Simulation summary

Calculations on Cu2ZnSiTe3S (11-1) (Cm) (Te termination above Si, from the bulk band edges) with r2SCAN yield an ionization potential (IP) of 5.09 eV. Calculations on the (110) surface of La2Mo3O12 (C2/c) (ending in O over half a plane of O, MoO, half a plane of O and O, from the bulk band edges) with HSE06 yield an ionization potential (IP) of 9.22 eV. With HSE06, we obtain for the (01-12) surface of magnesium hexafluorogermanate (MgGeF6) (R-3) (F termination above 2 F, from the bulk band edges) an ionization potential (IP) of 12.37 eV. Calculations on ZnSeO4·H2O (010) (C2/c) (2 O termination above 2 H, from the bulk band edges) with r2SCAN yield an ionization potential (IP) of 8.87 eV. Calculations on the (001) surface of dibarium silicide (Ba2Si) (Pnma) (Ba termination above Si, from the bulk band edges) with r2SCAN yield an ionization potential (IP) of 1.87 eV. Calculations on GdCu2O4 (11-1) (C2/c) (O termination above O and 3 Cu, from the bulk band edges) with r2SCAN yield an ionization potential (IP) of 6.81 eV. With HSE06, we obtain for K2GeAs2 (010) (Ibam) (K termination above As, from the bulk band edges) an ionization potential (IP) of 3.24 eV. With r2SCAN, we obtain for Mg2CdZnS4 (101) (I-42m) (half a plane of S termination above Cd, from the bulk band edges) an ionization potential (IP) of 6.09 eV. With r2SCAN, we obtain for defect chalcopyrite HgAl2S4 (001) (half a plane of Al termination above 2 S, from the bulk band edges) an ionization potential (IP) of 7.58 eV. Calculations on Zn3Ta2O8 (001) (C2/c) (half a plane of Zn termination above 2 O, from the bulk band edges) with HSE06 yield an ionization potential (IP) of 7.89 eV. Calculations on the (011) surface of wilhelmkleinite (ZnFe2(AsO4)2(OH)2) (O termination above half a plane of Zn and OH, from the bulk band edges) with r2SCAN+U yield an ionization potential (IP) of 7.98 eV. With r2SCAN, we obtain for BaGa4O7 (0001) (P63/m) (BaO termination above Ga, from the bulk band edges) an ionization potential (IP) of 4.59 eV. With HSE06, we obtain for the (01-15) surface of AgAlSe2 (R-3m) (ending in half a plane of Ag over Se, from the bulk band edges) an ionization potential (IP) of 6.19 eV. Calculations on the (201) surface of gadolinium molybdate (Gd2Mo3O12) (P-421m) (O (out of 3 O) termination above O, O, Gd, 2 O (out of 3 O) and O, from the bulk band edges) with r2SCAN yield an ionization potential (IP) of 8.05 eV. With r2SCAN, we obtain for Ba3In4O9 (02-27) (R32) (Ba2In2O4 (out of Ba3In4O7) termination above O, from the bulk band edges) an ionization potential (IP) of 4.94 eV. With HSE06, we obtain for Sr2ZnGe2O7 (100) (P-421m) (O termination above Sr, from the bulk band edges) an ionization potential (IP) of 8.27 eV.